PET-OMat-S (machine-learned potential) run on Fe2Co (Fmmm) finished: volume per atom = 11 Å^3/atom